1. H adsorption on bare α-Al2O3(1-102), 0.82/nm² coverage: rev-vdW-DF2//r2SCAN+rVV10 (remark: not checked against measurements) Ead (negative values indicate attraction to the surface) -0.93 eV, binding energy relative to ½ H2 (negative = more stable than ½ H2) 1.50 eV
2. non-crystalline SiCN hydrogenated to 39 at.% H (cell formula Si36N22C28H54), reaction Si-H + CH3OH → Si-OCH3 + H2 of one molecule with one Si-H bond, at one 1.49 Å bond picked as typical, with the attacked Si bonded to 1 H, 2 N and 1 C, and the leaving H to 1 Si, before the molecule comes: r2SCAN+rVV10 (remark: the glass is a bond-switching model) Bader effective charge of the Si being attacked 2.91 e, partial charge (Bader) on the leaving H -0.68 e
3. dissociation of Al(CH3CH(CH2)CH3)F2* into AlF2* and CH3CH(CH2)CH3* on Al-terminated Al3Ti(110): rev-vdW-DF2 (remark: this method puts whole depositions too far uphill) ΔEr (each adsorbed species calculated separately) 0.54 eV
4. gas-phase negative ion formation via e⁻ + ReO2F3 → ReOF3 + O⁻: PBE0-D3(BJ)//ωB97X-D3(BJ) (remark: not checked against measurements) 0 K thermochemical threshold energy 4.21 eV